[HSE06] Ba2H2O2BrCl (P3m1), 2 + 2 superlattice: crystallographic density Dx = 3.831 g/cm³, average nearest-neighbor distance = 1.915 Å, lattice constant a = 4.462 Å, cell length c = 21.32 Å, average distance from Br to its 13 nearest neighbors = 3.490 Å, average distance from Cl to its 13 nearest neighbors = 3.370 Å
[r2SCAN] VZnAlGa (Pmm2), 4 + 4 superlattice: crystallographic density Dx = 6.226 g/cm³, average nearest-neighbor distance = 2.583 Å, lattice constant a = 3.651 Å, unit-cell edge length b = 3.656 Å, cell length c = 17.03 Å, average distance from Ga to its 12 nearest neighbors = 2.741 Å
[r2SCAN] HfTiPd6 (P4/mmm), 1 + 1 superlattice: crystallographic density Dx = 11.76 g/cm³, average nearest-neighbor distance = 2.761 Å, lattice constant a = 3.940 Å, cell length c = 7.866 Å, average distance from Ti to its 12 nearest neighbors = 2.764 Å, average distance from Hf to its 12 nearest neighbors = 2.805 Å
[r2SCAN+D3(BJ)] HfZrTi2Te8 (P2/m), 1 + 1 superlattice: crystallographic density Dx = 6.662 g/cm³, average nearest-neighbor distance = 2.803 Å, lattice constant a = 6.722 Å, unit-cell edge length b = 3.883 Å, cell length c = 13.24 Å, lattice parameter β (conventional cell) = 90.04 deg
[r2SCAN] MoNi (Pmma): crystallographic density Dx = 9.980 g/cm³, average nearest-neighbor distance = 2.583 Å, lattice constant a = 4.246 Å, unit-cell edge length b = 2.607 Å, cell length c = 4.649 Å, average distance from Ni to its 12 nearest neighbors = 2.623 Å
[r2SCAN] CrMoGe2O4 (R-3m), 1 + 1 superlattice: crystallographic density Dx = 6.233 g/cm³, average nearest-neighbor distance = 2.057 Å, lattice constant a = 2.878 Å, cell length c = 39.79 Å, average distance from Mo to its 6 nearest neighbors = 2.115 Å, average distance from Cr to its 6 nearest neighbors = 1.970 Å
[r2SCAN] Y6AsPTe4 (P2/m), 1 + 1 superlattice: crystallographic density Dx = 5.803 g/cm³, average nearest-neighbor distance = 2.939 Å, lattice constant a = 7.317 Å, unit-cell edge length b = 4.217 Å, cell length c = 10.66 Å, lattice parameter β (conventional cell) = 90.02 deg
[r2SCAN] Ba2HFI2 (P21/m), 2 + 2 superlattice: crystallographic density Dx = 5.203 g/cm³, average nearest-neighbor distance = 2.986 Å, lattice constant a = 7.896 Å, unit-cell edge length b = 4.706 Å, cell length c = 9.422 Å, lattice parameter β (conventional cell) = 90.03 deg
[r2SCAN] MgLa2CN (Cmmm), 1 + 1 superlattice: crystallographic density Dx = 5.362 g/cm³, average nearest-neighbor distance = 2.270 Å, lattice constant a = 5.490 Å, unit-cell edge length b = 13.48 Å, cell length c = 5.491 Å, average distance from N to its 6 nearest neighbors = 2.588 Å
[r2SCAN] ZrTiGaC (Pm), 1 + 1 superlattice: crystallographic density Dx = 6.025 g/cm³, average nearest-neighbor distance = 2.314 Å, lattice constant a = 5.571 Å, unit-cell edge length b = 3.199 Å, cell length c = 7.081 Å, lattice parameter β (conventional cell) = 105.3 deg
[r2SCAN+D3(BJ)] TaNbS4 (P-3m1), 2 + 2 superlattice: crystallographic density Dx = 5.750 g/cm³, average nearest-neighbor distance = 2.468 Å, lattice constant a = 3.367 Å, cell length c = 23.66 Å, average distance from Nb to its 6 nearest neighbors = 2.472 Å, average distance from Ta to its 6 nearest neighbors = 2.465 Å
[r2SCAN] CaLaCu2Si2Ge2 (Cm), 2 + 2 superlattice: crystallographic density Dx = 5.572 g/cm³, average nearest-neighbor distance = 2.580 Å, lattice constant a = 17.35 Å, unit-cell edge length b = 4.270 Å, cell length c = 8.168 Å, lattice parameter β (conventional cell) = 90.05 deg